Computed values

1. tetragonal RbCuC2 [P4_2/mmc], point defect Rb_i^{0}, supercell of 32 atoms: r2SCAN meta-GGA maximum host-atom displacement Δr_max 0.538 Å
2. TaSnS2Se2 [P-1]: rVV10 calculated band-gap energy 0.0 eV
3. A15 Cr3Ge, point defect Al_Cr, sublattice concentration 1/24: HSE06 hybrid DFT ΔE_sub -0.4 eV
4. Fe3C [P6322], neutral B interstitial, 24-atom cell: PBEsol+DMFT highest long-lived on-site d-electron moment in the paramagnetic (PM) phase 1.501 μB, highest instantaneous on-site magnetic moment of the d electrons 2.231 μB